Simulation summary

1. GaSb [F-43m, no. 216], Ge_Sb at the Ga core of the 90° Shockley partial dislocation, Burgers vector 1/6⟨112⟩, line along ⟨110⟩, glide plane (111), core structure: glide set, with the double-period reconstruction, one defect per 17.3 Å of line: r2SCAN meta-GGA nearest-neighbor distance of Ge at the dislocation core, charge state -1 2.47 angstrom, Loewdin partial charge of the germanium atom at the dislocation core, for overall defect charge -1 -0.09 e, distance of the lowest-energy site from the dislocation core centre, charge state -1 5.0 angstrom, percentage excess in Voronoi volume, in the pristine core, at its preferred site in charge state -1 1.5 %
2. BAs [F-43m], Ge on B's site at the As core of the 90° Shockley partial, Burgers vector 1/6⟨112⟩, line along ⟨110⟩, glide plane (111), core structure: glide set, with the double-period reconstruction, one defect per 13.5 Å of line: r2SCAN meta-GGA d<sub>NN</sub>(Ge), bulk, q = +1 2.32 angstrom, Löwdin atomic charge on Ge in the bulk (q = +1) 0.14 e